Simulation summary

Task: estimate the r²SCAN result for the H interstitial paired with substitutional C on the O site in m-HfO2 (on O bonded to 3 Hf at 2.08 Å on average, magnetization 1 μB per cell at charge +2 and 0 μB per cell at charge +1) (remark: it has rearranged away from the named sites; one charge is never the lowest (negative U)).
Answer: ΔQ in the one-dimensional configuration coordinate diagram (+2/+1) 2.35 amu^½ Å and max. atomic displacement, +2/+1 0.22 angstrom

Q: What does HSE give for the Sn–vacancy pair in diamond cubic Si (μ_tot(q = -1) = 1 μB, μ_tot(q = -2) = 0 μB) (remark: it has rearranged away from the named sites)?
A: The ΔQ in the one-dimensional configuration coordinate diagram (-1/-2) is 0.82 amu^½ Å and the max. atomic displacement, -1/-2 is 0.05 angstrom.